Computed values

ωB97M-V/SMD//B3LYP-D4 gives the second intermediate in the aqueous cleavage of the W-O bond of WO2(OH)-OWO2OH (a cluster model of WO3) by HF2⁻ with NH4⁺ (3 further explicit waters, etchant at 1 mol/L, its parts already together, a path on which the metal first binds the new group; at this point: with the bond whole and a new group other than water on the metal) a W–O(leaving group) Wiberg bond index of 0.69, an IAO partial charge of the central W of 2.13 e and a net atomic charge of the leaving O from IAO population analysis of -0.84 e.

ωB97M-V/SMD//B3LYP-D4 gives the second transition state in the aqueous cleavage of the W-O bond of WO2(OH)-OWO2OH (a cluster model of WO3) by NH2OH (by its O) (3 further explicit waters, etchant at 1 mol/L, a path on which the metal first binds the new group; at this point: H transfer) a W–O(leaving group) Wiberg bond index of 0.62, an IAO partial charge of the central W of 2.08 e and a net atomic charge of the leaving O from IAO population analysis of -0.90 e.

ωB97M-V/SMD//B3LYP-D4 predicts that the first intermediate species in the splitting of the W–O linkage of WO<sub>2</sub>(OH)–OWO<sub>2</sub>OH (a molecular cluster model of WO<sub>3</sub>) by HCl attack in water (3 further explicit waters, etchant at 1 mol/L, its parts already together, a path on which the metal first binds the new group; at this point: with the bond whole and a new group other than water on the metal) has a W–O(leaving group) Wiberg bond index of 0.64, an IAO partial charge of the central W of 1.94 e, a net atomic charge of the leaving O from IAO population analysis of -0.80 e and a Wiberg bond index of the newly formed W–Cl bond of 0.65.

ωB97M-V/SMD//B3LYP-D4 predicts that the second transition state for W–O bond breaking in WO<sub>3</sub> wet etching by aqueous Cl⁻ (cluster model WO<sub>2</sub>(OH)-OWO<sub>2</sub>OH) (3 further explicit waters, etchant at 1 mol/L, a path on which the metal first binds the new group; at this point: H transfer) has a W–O(leaving group) Wiberg bond index of 0.29, an IAO partial charge of the central W of 1.95 e and a net atomic charge of the leaving O from IAO population analysis of -0.86 e.